## orthorhombic Fe1 Ga1 Ge1(010) surface (space group Fddd), 4.3 Å slab
GGA-PBEsol results
magnetic moment: 0.6 μB per atom

## tetragonal Co1 Ga4 Rh3(110) surface (space group P4/mmm), 6.3 Å slab
r²SCAN results
magnetic moment: 0.1 μB per atom

## monoclinic As2 Ba1 Mn1 O8 (space group C2/m)
PBEsol+U results
remark: not the ground state
magnetic moment: 0.2 μB per atom

## orthorhombic Al6 Co5 Fe1(010) surface (space group Cmmm), 6.0 Å slab
r²SCAN results
magnetic moment: 0.5 μB per atom